First-principles data

Q: What does r²SCAN+rVV10 give for C12H4F4I2N2 (P-1)?
A: The average volume of carbon atoms by Bader partitioning is 9.7 Å3, the average volume of hydrogen atoms by Bader partitioning is 6.2 Å3, the average volume of nitrogen atoms by Bader partitioning is 19.0 Å3, the average volume of iodine atoms by Bader partitioning is 41.8 Å3 and the average volume of fluorine atoms by Bader partitioning is 15.3 Å3.

Task: estimate the r²SCAN+U result for FeV2O6 (C2/m).
Answer: average volume of iron atoms by Bader partitioning 9.7 Å3, average volume of vanadium atoms by Bader partitioning 6.7 Å3 and average volume of oxygen atoms by Bader partitioning 13.1 Å3

Task: estimate the DFT (r2SCAN) result for β-Mg3As2 (P-3m1).
Answer: average volume of magnesium atoms by Bader partitioning 6.7 Å3 and average volume of arsenic atoms by Bader partitioning 42.9 Å3

Task: estimate the DFT (r2SCAN) result for LaIr₂Zn₃ (P6/mmm, No. 191).
Answer: average volume of lanthanum atoms by Bader partitioning 20.8 Å3, average volume of iridium atoms by Bader partitioning 21.8 Å3 and average volume of zinc atoms by Bader partitioning 13.9 Å3